Interstitial Mg in wurtzite AlN (space group P63mc) (neutral) was studied in r²SCAN, where its shortest Mg–Al interatomic distance equals 2.28 Å, its bond-stretching force constant k between Mg and its nearest Al neighbor equals 11.0 eV/Å², its d(Mg–Al) for the 2nd–5th nearest Al atoms equals 2.47 Å and its bond-stretching force constant between magnesium and each of its 2nd to 5th closest aluminum atoms equals 6.9 eV/Å².